Calculated properties

β-trisilicon tetranitride, point defect N(Si), charge +1, Cs symmetry, local vibrational mode: the only one, mostly of atoms other than the defect's N, in a phonon gap | RPBE at r2SCAN's lattice (remark: its lab check passed, but had no case like this) | harmonic wavenumber ν̃: 811 cm⁻¹